Y4InCBi (space group Cmcm)
functional: r2SCAN meta-GGA
calculated band gap with SOC: 0.00 eV

Zr3RuIr2 (space group Cmmm)
functional: r2SCAN meta-GGA
ΔEf: -0.81 eV/atom

Ni3PoO6 (space group R3)
functional: r2SCAN+U
average volume per atom: 10.9 Å3/atom

Ti3TaIr2 (space group P4/mmm)
functional: r2SCAN meta-GGA
CIELAB lightness L*: 76
a* (CIELAB colour): 4
colour coordinate b*: -2
C*ab: 4

Ti5InSb2 (space group I4/mcm)
functional: r2SCAN meta-GGA
Ti 3d orbital occupancy per atom: 3.0
DOS-weighted average of E − EF over occupied Ti 3d states: -1.40 eV
In 5s orbital occupancy per atom: 1.1
DOS-weighted average of E − EF over occupied In 5s states: -6.48 eV
In 5p orbital occupancy per atom: 2.7
DOS-weighted average of E − EF over occupied In 5p states: -2.85 eV

C11H14Cl2O (space group P21)
functional: r2SCAN+SOC
valence-band spin splitting: 0.00 meV
CB spin splitting: 0.00 meV

Ti6AuBi2 (space group P-62m)
functional: r2SCAN meta-GGA
net magnetization: 0.00 μB/atom

Mn5(SO3)2(SO4)(OH)4·2H2O (space group P2_1/m)
functional: r2SCAN+U
average net Bader charge per Mn atom: 1.59 e
average net Bader charge per H atom: 0.62 e
average net Bader charge per S atom: 3.10 e
average net Bader charge per O atom: -1.39 e

LaPt3Au9 (space group C2/m)
functional: r2SCAN meta-GGA
CIELAB lightness L*: 79
a* (CIELAB colour): 1
colour coordinate b*: 2
C*ab: 2

K3Bi2PuTe6 (space group C2/m)
functional: r2SCAN+rVV10 shifted to the HSE06 gap
n(0): 2.71
electronic contribution to the dielectric constant: 7.34
index of refraction n for 589 nm light: 2.97
birefringence in the long-wavelength limit: 0.249
birefringence value (Δn) at λ = 589 nm: 0.360
lowest photon energy with direct absorption coefficient α_dir ≥ 1 μm⁻¹: 2.75 eV

Ti4Fe5Al (space group P4/mmm)
functional: r2SCAN meta-GGA
average net Bader charge per Ti atom: 1.30 e
average net Bader charge per Fe atom: -1.38 e
average net Bader charge per Al atom: 1.70 e

ThSiO4 (space group P21/c)
functional: r2SCAN meta-GGA
energy above hull (E_hull): 13 meV atom⁻¹
E_coh per atom: 7.28 eV/atom
density: 7.21 g/cm^3
ΔEf with SOC: -3.614 eV/atom
observed: density = 7.1 g/cm³ (huttonite (monazite group), natural mineral), formation enthalpy = -2110.8 kJ/mol, or -3.6462 eV/atom (huttonite, 298.15 K)

SrCa2Si3O9 (space group P-1)
functional: r2SCAN meta-GGA
energy spacing of the two uppermost valence bands: 0.28 eV

(N2H5)(N5) (space group P21/c)
functional: r2SCAN+rVV10
nearest-neighbour bond length d(N–H): 1.02 angstrom
first-neighbor distance r(N–N): 1.31 angstrom

Sr2Pt3Si5 (space group Ibam)
functional: r2SCAN meta-GGA
elastic stiffness constant C44: 74.5 GPa
elastic stiffness constant C66: 73.6 GPa

Y3Pt7Cu2 (space group R-3m)
functional: r2SCAN meta-GGA
real part ε1 of the complex permittivity for 633 nm light: -1.5
Im(ε) at 633 nm: 22

RbSbBr6 (space group C2/c), Mössbauer hyperfine parameters of 121Sb
functional: r2SCAN+rVV10
antimony isomer shift referenced to InSb: 2.57 mm/s
eQV_zz(Sb): -0.83 mm/s
electric field gradient Vzz at Sb: 1.89 ×10²¹ V/m²
(Vxx − Vyy)/Vzz at the Sb site: 0.36

K2Ce2SnSe6 (space group C2/m)
functional: r2SCAN+rVV10
energy spacing of the two uppermost valence bands: 0.86 eV

Cu5Te6 (space group C2/m)
functional: r2SCAN meta-GGA
free-carrier plasma energy without interband screening: 4.67 eV
lowest unscreened intraband plasma energy over electric-field directions: 4.30 eV
lowest plasmon energy: 16.83 eV
−Re(ε)/Im(ε) at a wavelength of 633 nm: 2.3
solar absorptance αs (opaque): 27 %
light transmittance τv of a 10 nm layer: 57 %

Zr2Cr4Zn3C3 (space group C2/c)
functional: r2SCAN meta-GGA
DOS at EF: 0.41 per eV per atom

Mn2ScInO6 (space group R3)
functional: HSE06 hybrid DFT
largest unsigned sphere-projected magnetic moment among manganese sites: 4.07 μB

Ni2Cu (space group I4/mmm)
functional: r2SCAN meta-GGA
average volume per atom: 10.8 Å3/atom

BeIBr (space group Ima2)
functional: r2SCAN+rVV10
electric field gradient Vzz at Be: 0.03 ×10²¹ V/m²
(Vxx − Vyy)/Vzz at the Be site: 0.78
magnitude of e²qQ/h at the Be site: 0.039 MHz
highest nuclear quadrupole resonance frequency of beryllium: 0.021 MHz
electric field gradient Vzz at I: -33.8 ×10²¹ V/m²
(Vxx − Vyy)/Vzz at the I site: 0.27

Mg3InAl (space group Pnma)
functional: r2SCAN meta-GGA
average Bader volume of Mg: 8.7 Å3
average Bader volume of In: 46.0 Å3
average Bader volume of Al: 32.7 Å3